With ωB97X-D3(BJ), we obtain for gaseous B(OiPr)3⁺ (doublet, rearranged, cation of: triisopropoxyborane) a distance between the closest pair of boron and oxygen atoms of 1.320 Å.